Calculated properties

When NaCl-type SrO with 4 Mg substituted for Sr per 16 formula units (one quasi-random cell, stress-free, space group P1, pseudocubic axes a ≤ b ≤ c) is calculated with PBEsol on r2SCAN+rVV10 geometries (remark: not checked against measurements), the mean Born effective charge of O along a is -2.37 e, the mean Born effective charge of O along b is -2.34 e and the mean Born effective charge of O along c is -2.31 e.
When TiO2:Sc (rutile, 2 Sc_Ti + 1 V_O in 24 f.u.) (lowest arrangement found, stress-free, space group P1, the ideal rutile cell's axes a ≤ b) is calculated with PBEsol on r2SCAN+rVV10 geometries (remark: not checked against measurements), the mean Born effective charge of O along a is -2.93 e, the mean Born effective charge of O along b is -2.92 e and the mean Born effective charge of O along c is -3.57 e.
When rock-salt CaO with 8 Sr for Ca in 16 formula units (one quasi-random cell, stress-free, space group P1, pseudocubic axes a ≤ b ≤ c) is calculated with PBEsol on r2SCAN+rVV10 geometries (remark: not checked against measurements), the mean Born effective charge of O along a is -2.41 e, the mean Born effective charge of O along b is -2.41 e and the mean Born effective charge of O along c is -2.41 e.